Simulation summary

Calculations on electrons in CuGaO2 (Pna21) with r2SCAN+SOC (remark: The undoped crystal's own electrons and holes change the coefficient by 10 μV/K or more up to 10¹⁹ per cm³ at 600 K and up to 10¹⁹ at 900 K, and the second set's often at heavier doping and lower temperature too. Those values hang on the gap, and on giving electrons and holes the same relaxation time. r2SCAN usually makes a gap too narrow. HSE06 gives these bands a gap of 1.53 eV) yield a peak relaxation-time-normalized power factor at 300 K of 4.5 ×10¹⁰ W/(m K² s), a peak relaxation-time-normalized power factor at 600 K of 12 ×10¹⁰ W/(m K² s) and a peak relaxation-time-normalized power factor at 900 K of 21 ×10¹⁰ W/(m K² s).
Calculations on A-type Eu2O3 (P-3m1, No. 164) with PBEsol+U yield a strongest infrared line wavenumber of 216 cm⁻¹, an integrated molar absorption coefficient of the strongest IR band of 1708 km/mol, a sum of IR intensities of 4283 km/mol and a highest LO frequency of the IR-active modes of 587 cm⁻¹.
With HSE06+SOC, we obtain for free holes in Ba3Ga2O6 (I4/mmm, No. 139) a peak relaxation-time-normalized power factor at 300 K of 10 ×10¹⁰ W/(m K² s), a peak relaxation-time-normalized power factor at 600 K of 31 ×10¹⁰ W/(m K² s) and a peak relaxation-time-normalized power factor at 900 K of 52 ×10¹⁰ W/(m K² s).
Calculations on HgBeSe2 (Pna21) (at 300 K) with r²SCAN yield a median mean free path of heat-carrying phonons of 85 nm, a median group speed of heat-conducting phonon modes of 1.7 km/s and a κ-weighted median phonon relaxation time of 42 ps.